First-principles data

tetragonal MoIr₂Al [#123], (110) surface plane, 4.0 Å slab / MS-PBEl / work function 4.81 eV
orthorhombic PdAu₄Al [#38], (010) surface plane, 8.0 Å slab / vdW-DF-cx / density of states within about 0.2 eV of the Fermi level 0.423 states/eV per atom